Computed values

Al2GaAs3 in P3m1 / DFT-LDA (remark: without LO-TO splitting) / highest phonon wavenumber at q = 0 (without LO–TO splitting): 378 cm⁻¹
TaFeSe4 in Cmmm / PET-OMat-S (machine-learned potential) (remark: not the ground state; without LO-TO splitting) / highest phonon wavenumber at q = 0 (without LO–TO splitting): 258 cm⁻¹
calcite-type InBO3, biaxial ε∥ = -1.5%, (0001) plane / GGA-PBEsol (remark: without LO-TO splitting) / highest phonon wavenumber at q = 0 (without LO–TO splitting): 1245 cm⁻¹
WIrO5 in Amm2 / SevenNet-l3i5 (machine-learned potential) (remark: without LO-TO splitting) / highest phonon wavenumber at q = 0 (without LO–TO splitting): 830 cm⁻¹
BiCsO2 in C2/c / AM05 (remark: without LO-TO splitting) / highest phonon wavenumber at q = 0 (without LO–TO splitting): 527 cm⁻¹
cubic antiperovskite AlLa3N / GGA-PBEsol (remark: without LO-TO splitting) / highest phonon wavenumber at q = 0 (without LO–TO splitting): 324 cm⁻¹
WTaS4, two-dimensional structure / MACE-MPA-0 (machine-learned potential) (remark: without LO-TO splitting) / highest phonon wavenumber at q = 0 (without LO–TO splitting): 384 cm⁻¹
ZrCoP2 in P4/nmm / r2SCAN meta-GGA (remark: without LO-TO splitting) / highest phonon wavenumber at q = 0 (without LO–TO splitting): 391 cm⁻¹